First-principles data

Task: estimate the MACE-MPA-0 (machine-learned potential) result for SrCaTa₂O₆ [I-42m] (under biaxial strain of -1.5% in the (110) plane).
Answer: E(ε) − E(0) 7.583 meV/atom and mean biaxial stress (tension positive) -6.377 GPa

Q: What does CHGNet 0.3.0 (machine-learned potential) give for Hf2Ti3N5 [Immm] (-1.6% biaxial strain in the (001) plane)?
A: The E(ε) − E(0) is 3.934 meV/atom and the mean biaxial stress (tension positive) is -3.880 GPa.

Task: estimate the DFT (LDA) result for Au₂PdIn [P4/mmm] (under biaxial strain of -1% in the (001) plane) (remark: doubtful).
Answer: E(ε) − E(0) 1.438 meV/atom

Task: estimate the SCAN result for 3C-SiC [F-43m] (-3% biaxial strain in the (001) plane).
Answer: E(ε) − E(0) 28.59 meV/atom and mean biaxial stress (tension positive) -15.27 GPa

Q: What does EAM (force field) give for Mo7Ag [C2/m] (+2% biaxial strain in the (001) plane, other dimensions held)?
A: The E(ε) − E(0) is 18.69 meV/atom and the mean biaxial stress (tension positive) is 8.951 GPa.

Q: What does DFT-PBEsol give for Cu₂InGaO₄ [C2/m] (uniaxial strain ε = +2% along [001])?
A: The E(ε) − E(0) is 2.345 meV/atom and the axial stress under uniaxial loading (tensile positive) is 3.243 GPa.

Q: What does PET-OMat-S (machine-learned potential) give for Fe₂Pt₂PdNi₃ [Pmm2] (uniaxial strain ε = -4.5% along [001])?
A: The E(ε) − E(0) is 11.05 meV/atom and the axial stress under uniaxial loading (tensile positive) is -6.116 GPa.

Q: What does DFT-PBE give for MgCdSn₂O₆ [R3] (under biaxial strain of +3% in the (0001) plane, other dimensions fixed)?
A: The E(ε) − E(0) is 23.88 meV/atom and the mean biaxial stress (tension positive) is 9.809 GPa.